Calculated properties

ordered Cd0.25Hg0.75Se0.25S0.75 (No. 160) by mBEEF => mixing energy relative to CdHg3Se4 and CdHg3S4 in the P-43m structure 4.416 meV per atom